First-principles data

Within r²SCAN, a (109) slab of Rh4PdCu4Zn7Ge2 (P4/mmm) is found to have a molecular H2 adsorption energy (DFT, r2SCAN) of -0.29 eV. Within r²SCAN, a (001) slab of Co3CuGa4 (P4/mmm) is found to have a molecular H2 adsorption energy (DFT, r2SCAN) of -0.19 eV. A (010) slab of ordered Pd2In0.5Al0.5 (Pmc2_1) was studied in r²SCAN, where its molecular H2 adsorption energy (DFT, r2SCAN) equals -0.18 eV. The (100) surface of BiRe2O6 (C2/c) was studied in r²SCAN, where its molecular H2 adsorption energy (DFT, r2SCAN) equals -0.09 eV. Within r²SCAN, a (001) slab of Ni2Mn2Th5N9 (Immm) is found to have a molecular H2 adsorption energy (DFT, r2SCAN) of -0.07 eV. Within r²SCAN, a (110) slab of MgNiGe2O6 (C2/c) is found to have a molecular H2 adsorption energy (DFT, r2SCAN) of -0.19 eV. The (11-22) surface of Pd6Ge2Bi (P-62c) was studied in r²SCAN, where its molecular H2 adsorption energy (DFT, r2SCAN) equals -0.33 eV. Within r²SCAN, a (110) slab of Mg2RhCuSb2 (I-42d) is found to have a molecular H2 adsorption energy (DFT, r2SCAN) of -0.07 eV. Within r²SCAN, a (111) slab of Sr2HfO4 (Pbam) is found to have a molecular H2 adsorption energy (DFT, r2SCAN) of -0.13 eV. Within r²SCAN, a (-141) slab of TiZnAl17As19 (P1) is found to have a molecular H2 adsorption energy (DFT, r2SCAN) of -0.40 eV. A (111) slab of Ca2SnO4 (Pbam) was studied in r²SCAN, where its molecular H2 adsorption energy (DFT, r2SCAN) equals -0.16 eV. Within r²SCAN, a (111) slab of CoGaAl2 (P4_2/mnm) is found to have a molecular H2 adsorption energy (DFT, r2SCAN) of -0.70 eV. A (100) slab of NaTcO3 (P2_1/m) was studied in r²SCAN, where its molecular H2 adsorption energy (DFT, r2SCAN) equals -0.11 eV. Within r²SCAN, a (0001) slab of Ir5Pd2 (R-3m) is found to have a molecular H2 adsorption energy (DFT, r2SCAN) of -0.27 eV. The (107) surface of Ni2Cu2Zn3 (I4/mmm) was studied in r²SCAN, where its molecular H2 adsorption energy (DFT, r2SCAN) equals -0.36 eV. A (131) slab of LiNi4CoO6 (C2/m) was studied in r²SCAN, where its molecular H2 adsorption energy (DFT, r2SCAN) equals -0.14 eV.